Simulation summary

We ran DFT-r2SCAN on NbV8Mo (space group C2/m) and found that its average distance from the Nb site to its 8 nearest neighbors is 2.666 Å.